Computed values

Compound & Symmetry & Theory & Result \\
\hline
AuCu3-type LuGa3 & - & the Boltzmann equation for a metal (on r²SCAN's electron-phonon coupling, with PBEsol's spin-orbit correction) & mean free path of electrons at 300 K in r2SCAN, with any correction for spin-orbit coupling 8.1 nm; phonon-limited resistivity at 300 K in r2SCAN, with any correction for spin-orbit coupling 12.84 μΩ cm; resistivity at 300 K of a square wire 8 nm wide in r2SCAN, with any correction for spin-orbit coupling 25.6 μΩ cm; Drude lifetime of the electrons at 300 K in r2SCAN, with any correction for spin-orbit coupling 6.9 fs; ratio of the highest to the lowest resistivity by direction in r2SCAN, with any correction for spin-orbit coupling 1.00; phonon-limited resistivity at 300 K along the best direction in r2SCAN, with any correction for spin-orbit coupling 12.84 μΩ cm \\
Ag1 Sb3 & R-3m & the Boltzmann equation for a metal (on r²SCAN's electron-phonon coupling, with PBEsol's spin-orbit correction) & mean free path of electrons at 300 K in r2SCAN, with any correction for spin-orbit coupling 4.4 nm; phonon-limited resistivity at 300 K in r2SCAN, with any correction for spin-orbit coupling 24.64 μΩ cm; resistivity at 300 K of a square wire 8 nm wide in r2SCAN, with any correction for spin-orbit coupling 35.5 μΩ cm; Drude lifetime of the electrons at 300 K in r2SCAN, with any correction for spin-orbit coupling 3.7 fs; ratio of the highest to the lowest resistivity by direction in r2SCAN, with any correction for spin-orbit coupling 1.20; phonon-limited resistivity at 300 K along the best direction in r2SCAN, with any correction for spin-orbit coupling 21.88 μΩ cm \\
Ru5 Sc4 Ta1 & P4/mmm & the Boltzmann equation for a metal (on r²SCAN's electron-phonon coupling, with PBEsol's spin-orbit correction) & mean free path of electrons at 300 K in r2SCAN, with any correction for spin-orbit coupling 15.8 nm; phonon-limited resistivity at 300 K in r2SCAN, with any correction for spin-orbit coupling 7.40 μΩ cm; resistivity at 300 K of a square wire 8 nm wide in r2SCAN, with any correction for spin-orbit coupling 12.9 μΩ cm; Drude lifetime of the electrons at 300 K in r2SCAN, with any correction for spin-orbit coupling 20.5 fs; ratio of the highest to the lowest resistivity by direction 1.38; phonon-limited resistivity at 300 K along the best direction 6.72 μΩ cm \\
Cd7 Li1 & Fm-3m & phonons alone in r²SCAN, at 300 K & mean free path of electrons at 300 K in r2SCAN, with any correction for spin-orbit coupling 10.3 nm; phonon-limited resistivity at 300 K in r2SCAN, with any correction for spin-orbit coupling 10.51 μΩ cm \\